According to HSE06 on r2SCAN geometries, an In atom (neighbours O at 2.04, 2.11, 2.16 and 2.51 Å; nearest metal Zn at 3.05 Å; 1.94 Å from the defect) with the most spin in its sphere at an O vacancy holding one H (charge 0; as H on metal; the missing O was bonded to 2 In and 1 Zn; nearest metals In at 1.8 Å, In at 1.9 Å, Zn at 2.2 Å, Zn at 2.5 Å and In at 3.5 Å) in amorphous InGaZnO₄ with a low mass density of 5.24 g cm⁻³ (remark: a learned potential made the glass; this form is never the stable one in HSE06) has an atomic s spin population ρs in the PAW sphere of 0.100 electrons, a spin-up minus spin-down p occupancy of the atom's PAW sphere of 0.064 electrons and an on-site d spin population (PAW sphere) of 0.011 electrons. According to LAK on r2SCAN geometries, an O atom (neighbours Ga at 1.82 Å (which has 3 O), Ga at 1.85 Å (4 O), Zn at 2.10 Å (4 O); 1.46 Å from the defect) at an O vacancy (charge +1; the missing O was bonded to 3 Ga; nearest metals Ga at 1.8 Å, Ga at 2.0 Å, Ga at 2.1 Å, Zn at 3.3 Å and Zn at 3.6 Å) in amorphous ternary oxide containing gallium and zinc in a mole ratio of 1 to 1 (remark: a learned potential made the glass; this form is never the stable one in HSE06) has an atomic s spin population ρs in the PAW sphere of 0.007 electrons and a spin-up minus spin-down p occupancy of the atom's PAW sphere of 0.094 electrons. At the LAK on r2SCAN geometries level, an In atom (neighbours O at 2.13, 2.16, 2.17 and 2.37 Å; nearest metal Ga at 3.19 Å; 2.07 Å from the defect) with the most spin in its sphere at an O vacancy (charge +1; the missing O was bonded to 1 In and 2 Ga; nearest metals In at 2.1 Å, Ga at 2.1 Å, Ga at 2.8 Å, Ga at 3.2 Å and Ga at 3.3 Å) in amorphous In-Ga-Zn oxide (In:Ga:Zn = 1:3:2) (remark: a learned potential made the glass; it may ionize in a larger cell; this form is never the stable one in HSE06) shows an atomic s spin population ρs in the PAW sphere of 0.159 electrons, a spin-up minus spin-down p occupancy of the atom's PAW sphere of 0.048 electrons and an on-site d spin population (PAW sphere) of -0.001 electrons. At the LAK on r2SCAN geometries level, an O atom (neighbours Ga at 1.83 Å (which has 4 O), Ga at 1.84 Å (4 O), Ga at 1.89 Å (3 O); 2.89 Å from the defect) at an O vacancy (charge +1; the missing O was bonded to 3 Ga; nearest metals Ga at 1.8 Å, Ga at 1.8 Å, Ga at 2.8 Å, Ga at 3.1 Å and Ga at 3.6 Å) in amorphous form of Ga₂O₃ (remark: a learned potential made the glass; this form is never the stable one in HSE06) shows an atomic s spin population ρs in the PAW sphere of 0.009 electrons and a spin-up minus spin-down p occupancy of the atom's PAW sphere of 0.048 electrons.